[PBEsol+DMFT] W4CoCuAl10 (P4/mmm), point defect Mo_W (next to 8 Al and 4 Co), 25% Mo: long-time d-shell moment in the paramagnet (maximum over sites) = 1.242 μ_B, largest instantaneous d-shell magnetic moment = 1.706 μ_B
[PBEsol+DMFT] MnFe3N4 (I-42m): long-time d-shell moment in the paramagnet (maximum over sites) = 0.898 μ_B, largest instantaneous d-shell magnetic moment = 2.131 μ_B
[PBEsol+DMFT] Fe4Zn3, (001)-oriented film, about 10 Å thick ({100} on the underlying cubic axes), with In for the outermost Zn: long-time d-shell moment in the paramagnet (maximum over sites) = 1.617 μ_B, largest instantaneous d-shell magnetic moment = 2.233 μ_B
[PBEsol+DMFT] Ti5V3C2N2 (Cm), (010) facet, 6.8 Å film: long-time d-shell moment in the paramagnet (maximum over sites) = 1.055 μ_B, largest instantaneous d-shell magnetic moment = 2.137 μ_B, ratio of the quasiparticle effective mass to the band mass = 1.493
[PBEsol+DMFT] SrMoNiP2 (I-4m2): long-time d-shell moment in the paramagnet (maximum over sites) = 0.153 μ_B, largest instantaneous d-shell magnetic moment = 1.739 μ_B, ratio of the quasiparticle effective mass to the band mass = 1.130
[PBEsol+DMFT] MnAsSe (P21/c), (001) facet, 5.3 Å film: long-time d-shell moment in the paramagnet (maximum over sites) = 2.695 μ_B, largest instantaneous d-shell magnetic moment = 3.080 μ_B
[PBEsol+DMFT] Ti2CrMnO8 (Cm): long-time d-shell moment in the paramagnet (maximum over sites) = 2.897 μ_B, largest instantaneous d-shell magnetic moment = 3.098 μ_B
[PBEsol+DMFT] ThCr2Si2-type SmCo2Si2: long-time d-shell moment in the paramagnet (maximum over sites) = 0.128 μ_B, largest instantaneous d-shell magnetic moment = 1.380 μ_B, ratio of the quasiparticle effective mass to the band mass = 1.233
[PBEsol+DMFT] Y4CoAg (C2/c), (100) facet, 8.1 Å film: long-time d-shell moment in the paramagnet (maximum over sites) = 0.065 μ_B, largest instantaneous d-shell magnetic moment = 1.378 μ_B, ratio of the quasiparticle effective mass to the band mass = 1.031
[PBEsol+DMFT] Pt3Zn2, (0001)-oriented film, about 11 Å thick ({111} on the underlying cubic axes), with Ni for the outermost Pt: long-time d-shell moment in the paramagnet (maximum over sites) = 0.207 μ_B, largest instantaneous d-shell magnetic moment = 0.965 μ_B, ratio of the quasiparticle effective mass to the band mass = 1.786
[PBEsol+DMFT] Sr2TiTaO6 (Fm-3m), Rb substituting for Sr, 1 in 8: long-time d-shell moment in the paramagnet (maximum over sites) = 0.258 μ_B, largest instantaneous d-shell magnetic moment = 1.273 μ_B
[PBEsol+DMFT] HfCrAl4 (Pmma), (001) facet, 19.7 Å film: long-time d-shell moment in the paramagnet (maximum over sites) = 3.290 μ_B, largest instantaneous d-shell magnetic moment = 3.567 μ_B
[PBEsol+DMFT] Y2FeGa6 (Fm-3m): long-time d-shell moment in the paramagnet (maximum over sites) = 1.015 μ_B, largest instantaneous d-shell magnetic moment = 1.886 μ_B, ratio of the quasiparticle effective mass to the band mass = 1.722
[PBEsol+DMFT] K2MnGeF6 (R-3), point defect In_Ge, 1 in 4: long-time d-shell moment in the paramagnet (maximum over sites) = 4.898 μ_B, largest instantaneous d-shell magnetic moment = 4.908 μ_B
[PBEsol+DMFT] RuWO5 (Amm2), point defect P_O (next to 2 Ru and 1 W), 1 in 20: long-time d-shell moment in the paramagnet (maximum over sites) = 0.297 μ_B, largest instantaneous d-shell magnetic moment = 1.587 μ_B
[PBEsol+DMFT] YMnC2 (P63/mmc), point defect V_C (q = 0), 32-atom cell: long-time d-shell moment in the paramagnet (maximum over sites) = 2.526 μ_B, largest instantaneous d-shell magnetic moment = 2.958 μ_B
[PBEsol+DMFT] TaCo4 (I4/m): long-time d-shell moment in the paramagnet (maximum over sites) = 0.377 μ_B, largest instantaneous d-shell magnetic moment = 1.487 μ_B, ratio of the quasiparticle effective mass to the band mass = 1.675
[PBEsol+DMFT] Sc2MnCo2Al (C2/m): long-time d-shell moment in the paramagnet (maximum over sites) = 2.251 μ_B, largest instantaneous d-shell magnetic moment = 2.796 μ_B
[PBEsol+DMFT] Sc4TiIn5 (P4/mmm), (110) facet, 4.4 Å film: long-time d-shell moment in the paramagnet (maximum over sites) = 0.895 μ_B, largest instantaneous d-shell magnetic moment = 1.829 μ_B, ratio of the quasiparticle effective mass to the band mass = 1.526
[PBEsol+DMFT] W5Cr (C2/m), (100) surface, 9.3 Å film: long-time d-shell moment in the paramagnet (maximum over sites) = 0.063 μ_B, largest instantaneous d-shell magnetic moment = 1.810 μ_B, ratio of the quasiparticle effective mass to the band mass = 1.027
[PBEsol+DMFT] ilmenite-type LiNbO3: long-time d-shell moment in the paramagnet (maximum over sites) = 0.042 μ_B, largest instantaneous d-shell magnetic moment = 1.367 μ_B
[PBEsol+DMFT] Ru (R-3m): long-time d-shell moment in the paramagnet (maximum over sites) = 0.105 μ_B, largest instantaneous d-shell magnetic moment = 1.593 μ_B, ratio of the quasiparticle effective mass to the band mass = 1.190
[PBEsol+DMFT] CaCuW2O8 (P-1): long-time d-shell moment in the paramagnet (maximum over sites) = 0.890 μ_B, largest instantaneous d-shell magnetic moment = 0.960 μ_B
[PBEsol+DMFT] melilite-type Sr2MnGe2OS6, point defect Cl_O, 1 in 4 (remark: not the ground state): long-time d-shell moment in the paramagnet (maximum over sites) = 4.771 μ_B, largest instantaneous d-shell magnetic moment = 4.796 μ_B